Within r2SCAN on HSE06 geometries, the vacancy-vacancy pair (VO–VO) in low quartz (SiO2) (charge +1, spin 1/2, about C1 symmetry, nucleus: Si with 3 O at 1.62 to 1.64 Å and 1 Si at 2.41 Å, 2.41 Å from the atom with the most spin) (remark: this charge is never the stable one; the isotropic part lacks core polarization) is found to have an A_iso(²⁹Si) of -283 MHz and a ²⁹Si anisotropic hyperfine parameter b (with A∥ = a + 2b) of -13.5 MHz.